DFT results

According to the study of a defect (r2SCAN+rVV10, against HSE06's band edges), a Br interstitial in Ti3Pb2O8 (space group C2/m) has a defect formation energy E_f (E_F at midgap, most favorable chemical potentials) of 2.87 eV and an energy to form the interstitial from its elemental reservoir at a mid-gap Fermi level of 1.79 eV. At the the study of a defect (r2SCAN+rVV10, against HSE06's band edges) level, Ge-site Li in Ge2SeS (space group Pmc2_1) shows a defect formation energy E_f (E_F at midgap, most favorable chemical potentials) of 0.21 eV. According to the study of a defect (r2SCAN+rVV10, against HSE06's band edges), a Ni interstitial in Bi4Te3Se3 (space group R3m) has a defect formation energy E_f (E_F at midgap, most favorable chemical potentials) of 0.71 eV and an energy to form the interstitial from its elemental reservoir at a mid-gap Fermi level of 0.64 eV. According to the study of a defect (r2SCAN, against HSE06's band edges), an Ag interstitial in Sc6Ba5O14 (space group Cmc2_1) has a defect formation energy E_f (E_F at midgap, most favorable chemical potentials) of 1.40 eV and an E_f(Ag_i) at E_F = E_VBM + E_g/2 with μ_Ag at its elemental value of 1.40 eV. According to the study of a defect (r2SCAN, against HSE06's band edges), Al-site Cu in Al4SrO7 (space group C2/c) has a defect formation energy E_f (E_F at midgap, most favorable chemical potentials) of 0.99 eV. According to the study of a defect (r2SCAN, against HSE06's band edges), Si-site Fe in SnCd2SiP4 (space group I-4) has a defect formation energy E_f (E_F at midgap, most favorable chemical potentials) of 1.60 eV and an E_form (lowest-energy defect site, midgap E_F, growth conditions favouring the defect) of 1.60 eV. At the the study of a defect (r2SCAN, against HSE06's band edges) level, an Ag interstitial in Ga5Lu3O12 garnet shows a defect formation energy E_f (E_F at midgap, most favorable chemical potentials) of 5.20 eV and an energy to form the interstitial from its elemental reservoir at a mid-gap Fermi level of 5.20 eV. At the the study of a defect (r2SCAN, against HSE06's band edges, with one trapped carrier's self-interaction removed) level, a Na interstitial in triclinic W2La2O9 shows a defect formation energy E_f (E_F at midgap, most favorable chemical potentials) of -0.09 eV and an energy to form the interstitial from its elemental reservoir at a mid-gap Fermi level of -1.77 eV. According to the study of a defect (r2SCAN, against HSE06's band edges), Tl on Hg's site in AgHgPO4 (space group Fdd2) has a defect formation energy E_f (E_F at midgap, most favorable chemical potentials) of 0.63 eV. According to the study of a defect (r2SCAN, against HSE06's band edges), P on S's site in Ag2Al2SeS3 (space group C2) has a defect formation energy E_f (E_F at midgap, most favorable chemical potentials) of 1.06 eV. At the the study of a defect (r2SCAN, against HSE06's band edges) level, Sc on Si's site in BeZnSi2As4 (space group I-4) shows a defect formation energy E_f (E_F at midgap, most favorable chemical potentials) of 1.46 eV and an E_form (lowest-energy defect site, midgap E_F, growth conditions favouring the defect) of 1.46 eV. At the the study of a defect (r2SCAN+rVV10, against HSE06's band edges) level, As-site Sn in Sb3AsS6 (space group Pmc2_1) shows a defect formation energy E_f (E_F at midgap, most favorable chemical potentials) of 0.33 eV. At the the study of a defect (r2SCAN, against HSE06's band edges) level, a Br interstitial in bixbyite In2O3 shows a defect formation energy E_f (E_F at midgap, most favorable chemical potentials) of 5.46 eV and an energy to form the interstitial from its elemental reservoir at a mid-gap Fermi level of 4.38 eV. At the the study of a defect (r2SCAN, against HSE06's band edges) level, Li on Sn's site in SnGe4Te4Se (space group R3m) shows a defect formation energy E_f (E_F at midgap, most favorable chemical potentials) of -0.19 eV. According to the study of a defect (r2SCAN, against HSE06's band edges), a vacant Mg site in trirutile-type Ta2MgO6 has a defect formation energy E_f (E_F at midgap, most favorable chemical potentials) of 1.12 eV. According to the study of a defect (r2SCAN+rVV10, against HSE06's band edges), a Cd interstitial in BeMgTe2 (space group I-42d) has a defect formation energy E_f (E_F at midgap, most favorable chemical potentials) of 2.70 eV and an energy to form the interstitial from its elemental reservoir at a mid-gap Fermi level of 2.59 eV. At the the study of a defect (r2SCAN, against HSE06's band edges) level, Si-site Co in Zn2SiO4 phase II shows a defect formation energy E_f (E_F at midgap, most favorable chemical potentials) of 1.89 eV. At the the study of a defect (r2SCAN+rVV10, against HSE06's band edges) level, a Cu interstitial in In2AsP (space group P-4m2) shows a defect formation energy E_f (E_F at midgap, most favorable chemical potentials) of 0.95 eV and an energy to form the interstitial from its elemental reservoir at a mid-gap Fermi level of 0.95 eV. According to the study of a defect (r2SCAN, against HSE06's band edges), Si-site Ni in high-temperature BaSiO3 has a defect formation energy E_f (E_F at midgap, most favorable chemical potentials) of 1.14 eV. At the the study of a defect (r2SCAN, against HSE06's band edges, with one trapped carrier's self-interaction removed) level, I on Te's site in Tl2ThTe3 (space group C2/m) shows a defect formation energy E_f (E_F at midgap, most favorable chemical potentials) of 0.28 eV. According to the study of a defect (r2SCAN+rVV10, against HSE06's band edges, with one trapped carrier's self-interaction removed), Cd-site Li in CdMg2SeS2 (space group Cmc2_1) has a defect formation energy E_f (E_F at midgap, most favorable chemical potentials) of 0.32 eV. According to the study of a defect (r2SCAN+rVV10, against HSE06's band edges), interstitial K in SiSeS (space group P21/c) has a defect formation energy E_f (E_F at midgap, most favorable chemical potentials) of 1.39 eV and an energy to form the interstitial from its elemental reservoir at a mid-gap Fermi level of -1.04 eV. At the the study of a defect (r2SCAN, against HSE06's band edges) level, an O interstitial in Y3Si6N11 (space group P4bm) shows a defect formation energy E_f (E_F at midgap, most favorable chemical potentials) of 3.67 eV and an energy to form the interstitial from its elemental reservoir at a mid-gap Fermi level of -1.10 eV. According to the study of a defect (r2SCAN, against HSE06's band edges), Mo-site Sb in MoNb2O8 (space group P1) has a defect formation energy E_f (E_F at midgap, most favorable chemical potentials) of 1.80 eV.